DFT results

r2SCAN meta-GGA run on palladseite (Pd₁₇Se₁₅) finished: highest phonon frequency ω_max = 254 cm-1, ⟨ωph⟩ = 148 cm-1, Debye temperature ΘD based on the mean phonon frequency ⟨ω⟩ = 283 K, widest gap in the phonon density of states = 0 cm-1, ZPVE = 27.4 meV atom⁻¹, gravimetric heat capacity at constant volume (298 K) = 0.254 J/g·K [expt.: Debye temperature = 234 K (calorimetric)]
r2SCAN+U run on Ba2YFe3O8 (P4/mmm) finished: highest phonon frequency ω_max = 712 cm-1, ⟨ωph⟩ = 301 cm-1, Debye temperature ΘD based on the mean phonon frequency ⟨ω⟩ = 578 K, widest gap in the phonon density of states = 0 cm-1, ZPVE = 56.1 meV atom⁻¹, gravimetric heat capacity at constant volume (298 K) = 0.435 J/g·K
r2SCAN meta-GGA run on CaBi₂O₆ (P4₂/mnm) (remark: may be too low, without LO-TO splitting) finished: highest phonon frequency ω_max = 665 cm-1
r2SCAN+U+rVV10 run on NaMo₂O₂Cl₆ (C2/m) (remark: may be too low, without LO-TO splitting) finished: highest phonon frequency ω_max = 630 cm-1
r2SCAN meta-GGA run on Sr₂VO₃(PO₄) (Cm) finished: highest phonon frequency ω_max = 1131 cm-1, frequency of the uppermost LO branch as q → 0 = 1131 cm-1, ⟨ωph⟩ = 409 cm-1, Debye temperature ΘD based on the mean phonon frequency ⟨ω⟩ = 784 K, widest gap in the phonon density of states = 207 cm-1, ZPVE = 76.0 meV atom⁻¹
r2SCAN meta-GGA run on barium selenate (P2₁/c) finished: highest phonon frequency ω_max = 937 cm-1, frequency of the uppermost LO branch as q → 0 = 937 cm-1, ⟨ωph⟩ = 357 cm-1, Debye temperature ΘD based on the mean phonon frequency ⟨ω⟩ = 684 K, widest gap in the phonon density of states = 357 cm-1, ZPVE = 66.3 meV atom⁻¹
r2SCAN meta-GGA run on alpha-strontium pyrophosphate finished: highest phonon frequency ω_max = 1207 cm-1, frequency of the uppermost LO branch as q → 0 = 1207 cm-1
r2SCAN meta-GGA run on Cs₂PdF₆ (Fm3̄m) finished: highest phonon frequency ω_max = 615 cm-1, frequency of the uppermost LO branch as q → 0 = 615 cm-1, ⟨ωph⟩ = 239 cm-1, Debye temperature ΘD based on the mean phonon frequency ⟨ω⟩ = 458 K, widest gap in the phonon density of states = 244 cm-1, ZPVE = 44.4 meV atom⁻¹
r2SCAN meta-GGA run on betaII-lithium zinc silicate finished: highest phonon frequency ω_max = 993 cm-1, frequency of the uppermost LO branch as q → 0 = 993 cm-1, ⟨ωph⟩ = 456 cm-1, Debye temperature ΘD based on the mean phonon frequency ⟨ω⟩ = 875 K, widest gap in the phonon density of states = 164 cm-1, ZPVE = 84.9 meV atom⁻¹
r2SCAN+U run on FeScF₆ (R3̄) finished: highest phonon frequency ω_max = 677 cm-1, frequency of the uppermost LO branch as q → 0 = 677 cm-1, ⟨ωph⟩ = 287 cm-1, Debye temperature ΘD based on the mean phonon frequency ⟨ω⟩ = 551 K, widest gap in the phonon density of states = 85 cm-1, ZPVE = 53.5 meV atom⁻¹
r2SCAN+rVV10 run on AgBiP₂Se₆ (R3̄) finished: highest phonon frequency ω_max = 458 cm-1, ⟨ωph⟩ = 164 cm-1, Debye temperature ΘD based on the mean phonon frequency ⟨ω⟩ = 315 K, widest gap in the phonon density of states = 126 cm-1, ZPVE = 30.6 meV atom⁻¹, gravimetric heat capacity at constant volume (298 K) = 0.270 J/g·K
r2SCAN meta-GGA run on BiTiSbO6 (P312) finished: highest phonon frequency ω_max = 706 cm-1, frequency of the uppermost LO branch as q → 0 = 706 cm-1, ⟨ωph⟩ = 353 cm-1, Debye temperature ΘD based on the mean phonon frequency ⟨ω⟩ = 678 K, widest gap in the phonon density of states = 0 cm-1, ZPVE = 65.7 meV atom⁻¹
r2SCAN meta-GGA run on Sc₄TiO₄Se₄ (C2/m) (remark: has imaginary modes; may be too low, without LO-TO splitting) finished: highest phonon frequency ω_max = 637 cm-1
r2SCAN meta-GGA run on double perovskite La₂MgZrO₆ finished: highest phonon frequency ω_max = 680 cm-1, ⟨ωph⟩ = 312 cm-1, Debye temperature ΘD based on the mean phonon frequency ⟨ω⟩ = 598 K, widest gap in the phonon density of states = 39 cm-1, ZPVE = 57.9 meV atom⁻¹, gravimetric heat capacity at constant volume (298 K) = 0.413 J/g·K
r2SCAN+U run on monoclinic FePO4 (P21/c) finished: highest phonon frequency ω_max = 1226 cm-1, frequency of the uppermost LO branch as q → 0 = 1224 cm-1, ⟨ωph⟩ = 488 cm-1, Debye temperature ΘD based on the mean phonon frequency ⟨ω⟩ = 936 K, widest gap in the phonon density of states = 229 cm-1, ZPVE = 90.8 meV atom⁻¹
r2SCAN meta-GGA run on Dy₅Ni₂Sb (I4/mcm) finished: highest phonon frequency ω_max = 157 cm-1, ⟨ωph⟩ = 97 cm-1, Debye temperature ΘD based on the mean phonon frequency ⟨ω⟩ = 186 K, widest gap in the phonon density of states = 0 cm-1, ZPVE = 18.1 meV atom⁻¹, gravimetric heat capacity at constant volume (298 K) = 0.186 J/g·K
r2SCAN meta-GGA run on B₂AsP (P4̄m2) finished: highest phonon frequency ω_max = 781 cm-1, frequency of the uppermost LO branch as q → 0 = 766 cm-1, ⟨ωph⟩ = 493 cm-1, Debye temperature ΘD based on the mean phonon frequency ⟨ω⟩ = 947 K, widest gap in the phonon density of states = 182 cm-1, ZPVE = 91.8 meV atom⁻¹
r2SCAN meta-GGA run on Cu₂CdSiSeS₃ (Cm) finished: highest phonon frequency ω_max = 519 cm-1, frequency of the uppermost LO branch as q → 0 = 519 cm-1, ⟨ωph⟩ = 210 cm-1, Debye temperature ΘD based on the mean phonon frequency ⟨ω⟩ = 402 K, widest gap in the phonon density of states = 92 cm-1, ZPVE = 39.0 meV atom⁻¹
r2SCAN meta-GGA run on La₂N₂S (C2/c) finished: highest phonon frequency ω_max = 1062 cm-1, ⟨ωph⟩ = 279 cm-1, Debye temperature ΘD based on the mean phonon frequency ⟨ω⟩ = 536 K, widest gap in the phonon density of states = 512 cm-1, ZPVE = 51.9 meV atom⁻¹, gravimetric heat capacity at constant volume (298 K) = 0.311 J/g·K
r2SCAN meta-GGA run on MoNiP₈ (P3̄1c) (remark: may be too low, without LO-TO splitting) finished: highest phonon frequency ω_max = 453 cm-1
r2SCAN+rVV10 run on cadmium bromide (R3̄m) finished: highest phonon frequency ω_max = 185 cm-1, ⟨ωph⟩ = 104 cm-1, Debye temperature ΘD based on the mean phonon frequency ⟨ω⟩ = 199 K, widest gap in the phonon density of states = 0 cm-1, ZPVE = 19.3 meV atom⁻¹, gravimetric heat capacity at constant volume (298 K) = 0.268 J/g·K
r2SCAN meta-GGA run on magnesium nitride (P6₃/mmc) finished: highest phonon frequency ω_max = 731 cm-1, frequency of the uppermost LO branch as q → 0 = 731 cm-1, ⟨ωph⟩ = 383 cm-1, Debye temperature ΘD based on the mean phonon frequency ⟨ω⟩ = 735 K, widest gap in the phonon density of states = 13 cm-1, ZPVE = 71.3 meV atom⁻¹
r2SCAN meta-GGA run on Ba3TeO6 (R-3) finished: highest phonon frequency ω_max = 698 cm-1
r2SCAN meta-GGA run on zirconium selenite (P2₁/c) finished: highest phonon frequency ω_max = 930 cm-1, ⟨ωph⟩ = 361 cm-1, Debye temperature ΘD based on the mean phonon frequency ⟨ω⟩ = 692 K, widest gap in the phonon density of states = 149 cm-1, ZPVE = 67.1 meV atom⁻¹, gravimetric heat capacity at constant volume (298 K) = 0.492 J/g·K